Na3LiCu2As2 (space group Pm); HSE (remark: doubtful: it includes the strain energy of another functional's geometry); mixing enthalpy with respect to Cmcm Na₂CuAs and Cmcm Li₂CuAs: 22.41 meV per atom